## PbAl2O4 [Ama2], gap: HSE06
the Bethe-Salpeter equation (on r2SCAN's bands) results
BSE-calculated electron–hole binding energy of the lowest-lying spin-singlet exciton: 0.696 eV
energy offset ΔE of the lowest optically bright exciton from the lowest singlet state: 0.000 meV
singlet–triplet energy gap ΔEST: 479.3 meV